Ta4VFe3 (Pmmm); DFT (r2SCAN); Ta 5d contribution to N(EF) in states per eV per Ta atom: 0.64; V 3d contribution to N(EF) in states per eV per V atom: 1.18; Fe 3d contribution to N(EF) in states per eV per Fe atom: 0.69
CsLi2AcBi2 (P-3m1); r²SCAN+rVV10; absolute value of the nuclear quadrupole coupling constant of lithium: 0.214 MHz; highest NQR transition frequency for Li: 0.107 MHz; actinium electric field gradient (Vzz): 1.27 ×10²¹ V/m²; electric field gradient asymmetry η at the actinium nucleus: 0.00; bismuth electric field gradient (Vzz): 4.76 ×10²¹ V/m²; electric field gradient asymmetry η at the bismuth nucleus: 0.00
Hf2RhPt (Cmcm); DFT (r2SCAN); C_abs/V of a small sphere in water (400–700 nm): 15 μm²/μm³; C_abs/V of a small sphere in water (700–1350 nm): 5.2 μm²/μm³
Y3Rh4Sn4 (Immm); DFT (r2SCAN); 450 nm reflectance: 38 %; 550 nm reflectance: 46 %; 633 nm reflectance: 51 %; 650 nm reflectance: 52 %
K2Mg2Ge2O7 (P-31m); hybrid DFT (HSE06); calculated minimum direct band gap: 5.45 eV; bandgap calculated with spin–orbit coupling (SOC): 5.44 eV
Fe5Ni (Cmmm); DFT (r2SCAN); C_abs/V of a small sphere in water (400–700 nm): 16 μm²/μm³; C_abs/V of a small sphere in water (700–1350 nm): 5.2 μm²/μm³
KCrSe2 (R3m); r²SCAN shifted to the HSE06 gap; calculated optical absorption onset relative to Eg: 0.53 eV; lowest photon energy with direct absorption coefficient α_dir ≥ 10 μm⁻¹: 2.36 eV; direct absorption coefficient at 589 nm: 0.00 per μm; η_max of an ideal 0.5 μm thick solar cell (direct transitions only): 13.9 %
Y2Cu4SnGe3 (P-4m2), 119Sn Mössbauer spectrum; DFT (r2SCAN); isomeric shift of Sn referred to CaSnO3 or SnO2: 1.84 mm/s; Sn quadrupole splitting: 1.40 mm/s; tin electric field gradient (Vzz): -16.9 ×10²¹ V/m²; electric field gradient asymmetry η at the tin nucleus: 0.00
Sc2InAl2 (Cmmm); DFT (r2SCAN); scandium electric field gradient (Vzz): -2.17 ×10²¹ V/m²; electric field gradient asymmetry η at the scandium nucleus: 0.13; absolute value of the nuclear quadrupole coupling constant of scandium: 11.5 MHz; highest NQR transition frequency for Sc: 2.47 MHz; indium electric field gradient (Vzz): -11.4 ×10²¹ V/m²; electric field gradient asymmetry η at the indium nucleus: 0.58
NiAuGa (Cmcm); DFT (r2SCAN); mean atoms-in-molecules (AIM) basin volume for Ni: 11.5 Å^3; mean atoms-in-molecules (AIM) basin volume for Au: 19.7 Å^3; mean atoms-in-molecules (AIM) basin volume for Ga: 12.4 Å^3
ScFe4B2 (Cmmm); DFT (r2SCAN); shortest B–B distance: 1.78 Å; minimum iron–boron bond distance d_min: 2.12 Å; minimum scandium–boron bond distance d_min: 2.56 Å
La3Mg3PdIn2 (P-62m); DFT (r2SCAN); modulus of rigidity: 23.4 GPa; E: 61.0 GPa; Poisson's ratio σ: 0.30; density: 5.58 g/cc; bulk modulus: 50.9 GPa; universal anisotropy: 0.82
YMg7 (P-6m2); DFT (r2SCAN); shortest Mg–Mg distance: 3.18 Å; minimum yttrium–magnesium bond distance d_min: 3.23 Å
Ba2CuAu3Bi4 (P-4m2); r²SCAN+rVV10; atomic volume: 27.8 Å3/atom
La4As3 (R-3m); r²SCAN+rVV10; mean atoms-in-molecules (AIM) basin volume for La: 29.8 Å^3; mean atoms-in-molecules (AIM) basin volume for As: 35.7 Å^3
HfZrCo (Ima2); DFT (r2SCAN); electronic DOS at the Fermi energy: 0.76 per eV per atom